First-principles data

At the r2SCAN + T-matrix and Boltzmann transport level, a substitutional N dopant in C (space group Fd$\bar{3}$m, No. 227) (defects of charge -1 at 1×10²⁰ cm⁻³, 300 K, single-mode relaxation time approximation, no scattering by free electrons or holes) (remark: this method missed its lab check on dopants that give free carriers) shows a phonon frequency at 50% cumulative lattice thermal conductivity of 7.3 THz and a phonon mean free path at 50% cumulative thermal conductivity of 1000 nm.
At the HSE06 (partly with r2SCAN force constants) + T-matrix and Boltzmann transport level, a Ti substitutional on In in zincblende InP (defects of charge +1 at 1×10²⁰ cm⁻³, 300 K, single-mode relaxation time approximation, no scattering by free electrons or holes) (remark: the same calculation in r2SCAN missed its lab check on dopants that give free carriers; the defect's scattering is probably a little low) shows a phonon frequency at 50% cumulative lattice thermal conductivity of 1.2 THz and a phonon mean free path at 50% cumulative thermal conductivity of 460 nm.
At the HSE06 (partly with r2SCAN force constants) + T-matrix and Boltzmann transport level, Sb on Ga's site in zinc-blende GaP (space group F-43m) (charge +2, no free-carrier scattering, 1e20 defects/cm³, 300 K, relaxation-time approximation) (remark: the same calculation in r2SCAN missed its lab check on dopants that give free carriers; the defect's scattering is probably a little low) shows a phonon frequency at 50% cumulative lattice thermal conductivity of 1.8 THz and a phonon mean free path at 50% cumulative thermal conductivity of 650 nm.
At the HSE06 (partly with r2SCAN force constants) + T-matrix and Boltzmann transport level, V on C's site in 3C-SiC (space group F-43m) (charge +3, V relaxed off the site, like an interstitial beside a vacancy, no free-carrier scattering, 1e20 defects/cm³, 300 K, relaxation-time approximation) (remark: the same calculation in r2SCAN missed its lab check on dopants that give free carriers; the defect's scattering is probably a little low; may not be converged in the phonon mesh) shows a phonon frequency at 50% cumulative lattice thermal conductivity of 1.9 THz and a phonon mean free path at 50% cumulative thermal conductivity of 3900 nm.
At the PBEsol (partly with r2SCAN force constants) + T-matrix and Boltzmann transport level, the Zn interstitial in bixbyite In$_2$O$_3$ (space group Ia$\bar{3}$, No. 206) (defects of charge +2 at 1×10²⁰ cm⁻³, 300 K, single-mode relaxation time approximation, no scattering by free electrons or holes) (remark: the same calculation in r2SCAN missed its lab check on dopants that give free carriers; the defect's scattering is probably a little low) shows a phonon frequency at 50% cumulative lattice thermal conductivity of 1.1 THz and a phonon mean free path at 50% cumulative thermal conductivity of 150 nm.
At the PBEsol (partly with r2SCAN force constants) + T-matrix and Boltzmann transport level, As on In's site in ZnInGaO4 (space group R3m) (ordered model, neutral, 1e20 defects/cm³, 300 K, relaxation-time approximation) (remark: the same calculation in r2SCAN missed its lab check; the real, disordered material conducts heat much less well) shows a phonon frequency at 50% cumulative lattice thermal conductivity of 1.3 THz and a phonon mean free path at 50% cumulative thermal conductivity of 230 nm.
According to HSE06 (partly with r2SCAN force constants) + T-matrix and Boltzmann transport, In on Be's site in wurtzite BeO (space group P63mc) (charge -1, no free-carrier scattering, 1e20 defects/cm³, 300 K, relaxation-time approximation) (remark: the same calculation in r2SCAN missed its lab check on dopants that give free carriers; the defect's scattering is probably a little low; from a small supercell, whose images affect the defect strongly) has a phonon frequency at 50% cumulative lattice thermal conductivity of 9.6 THz and a phonon mean free path at 50% cumulative thermal conductivity of 28 nm.
According to HSE06 (partly with r2SCAN force constants) + T-matrix and Boltzmann transport, oxygen vacancies in monoclinic HfO$_2$ (space group P2$_1$/c, No. 14) (RTA solution at 300 K, tetracoordinated oxygen site, charge-neutral, 1×10²⁶ defects/m³) (remark: the same calculation in r2SCAN missed its lab check; the host's anharmonic force constants fit less well than usual; a lower structure may have been missed; this charge state may not be the stable one) has a phonon frequency at 50% cumulative lattice thermal conductivity of 2.3 THz and a phonon mean free path at 50% cumulative thermal conductivity of 40 nm.
At the r2SCAN + T-matrix and Boltzmann transport level, the Li interstitial in α-Al$_2$O$_3$ (space group R$\bar{3}$c, No. 167) (defects of charge +1 at 1×10²⁰ cm⁻³, 300 K, single-mode relaxation time approximation, no scattering by free electrons or holes) (remark: this method missed its lab check on dopants that give free carriers; the defect's scattering is probably a little low) shows a phonon frequency at 50% cumulative lattice thermal conductivity of 4.7 THz and a phonon mean free path at 50% cumulative thermal conductivity of 60 nm.
According to HSE06 (partly with r2SCAN force constants) + T-matrix and Boltzmann transport, Y on Ga's site in wurtzite GaN (space group P63mc) (neutral, 1e20 defects/cm³, 300 K, relaxation-time approximation) (remark: the same calculation in r2SCAN missed its lab check; from a small supercell, whose images affect the defect strongly) has a phonon frequency at 50% cumulative lattice thermal conductivity of 2.3 THz and a phonon mean free path at 50% cumulative thermal conductivity of 370 nm.
According to PBEsol (partly with r2SCAN force constants) + T-matrix and Boltzmann transport, a Cl substitutional on P in zincblende BP (space group F$\bar{4}$3m, No. 216) (defects of charge +2 at 1×10²⁰ cm⁻³, 300 K, single-mode relaxation time approximation, no scattering by free electrons or holes) (remark: the same calculation in r2SCAN missed its lab check on dopants that give free carriers; from a small supercell, whose images affect the defect strongly) has a phonon frequency at 50% cumulative lattice thermal conductivity of 3.0 THz and a phonon mean free path at 50% cumulative thermal conductivity of 710 nm.
According to HSE06 (partly with r2SCAN force constants) + T-matrix and Boltzmann transport, interstitial Fe in wurtzite AlN (space group P63mc) (neutral, 2 unpaired electrons, 1e20 defects/cm³, 300 K, relaxation-time approximation) (remark: the same calculation in r2SCAN missed its lab check; leaves out scattering by the defect's spin or reorientation) has a phonon frequency at 50% cumulative lattice thermal conductivity of 3.2 THz and a phonon mean free path at 50% cumulative thermal conductivity of 400 nm.
At the PBEsol (partly with r2SCAN force constants) + T-matrix and Boltzmann transport level, a C substitutional on Mg in B1 MgO (net charge -2, 2 unpaired e⁻, C relaxes off-site to a V-C_i-like complex, 1E20 defects/cc, no scattering by free electrons or holes, 300 K, single-mode relaxation time approximation) (remark: the same calculation in r2SCAN missed its lab check on dopants that give free carriers; the defect's scattering is probably a little low; leaves out scattering by the defect's spin or reorientation) shows a phonon frequency at 50% cumulative lattice thermal conductivity of 6.2 THz and a phonon mean free path at 50% cumulative thermal conductivity of 19 nm.
At the PBEsol (partly with r2SCAN force constants) + T-matrix and Boltzmann transport level, a Fe substitutional on Ga in corundum-type Ga$_2$O$_3$ (charge q = 0, 2S = 5, n$_{def}$ = 1×10²⁰ cm⁻³, T = 300 K, BTE-RTA) (remark: the same calculation in r2SCAN missed its lab check; leaves out scattering by the defect's spin or reorientation) shows a phonon frequency at 50% cumulative lattice thermal conductivity of 2.5 THz and a phonon mean free path at 50% cumulative thermal conductivity of 66 nm.
At the HSE06 (partly with r2SCAN force constants) + T-matrix and Boltzmann transport level, a Sb substitutional on Si in zincblende Ge$_{0.5}$Si$_{0.5}$ (ordered host, 1×10²⁰ defects per cm³ in charge state +1, at 300 K, within the RTA, excluding free-carrier scattering) (remark: the same calculation in r2SCAN missed its lab check on dopants that give free carriers; the real, disordered material conducts heat much less well) shows a phonon frequency at 50% cumulative lattice thermal conductivity of 1.6 THz and a phonon mean free path at 50% cumulative thermal conductivity of 590 nm.
According to r2SCAN + T-matrix and Boltzmann transport, boron vacancies in cubic BN (defects of charge -3 at 1×10²⁰ cm⁻³, 300 K, single-mode relaxation time approximation, no scattering by free electrons or holes) (remark: this method missed its lab check on dopants that give free carriers; the defect's scattering is probably a little low; a lower structure may have been missed; this charge state may not be the stable one) has a phonon frequency at 50% cumulative lattice thermal conductivity of 7.2 THz and a phonon mean free path at 50% cumulative thermal conductivity of 400 nm.